{"formula": "hexagonal germanium oxide", "case": "Pd incorporated on the Ge sublattice (Pd_Ge)", "xc": "r2SCAN with HSE06 band edges", "remark": "not converged with the cell's size; less sure for a partly filled d or f shell; a charge may not be stable; an unsure finite-size correction; the carriers may be the host's own; the host's gap may be too narrow", "charge-state transition level (+3/+4) referenced to the VBM [eV]": 0.03, "charge-state transition level (+3/+4) under the CBM [eV]": 5.46}
{"formula": "silicon (Si)", "case": "Al–Pt complex (Al_Si–Pt_Si), total magnetic moment 1 μB for q = 0 and 0 μB for q = -1", "xc": "DD-r2SCAN", "remark": "the spin is unsure", "charge-state transition level (-1/0) referenced to the VBM [eV]": 0.65, "charge-state transition level (-1/0) under the CBM [eV]": 0.50}